First-principles data

* Sc6In2O [Fm-3m]: r2SCAN computed E_gap 0.00 eV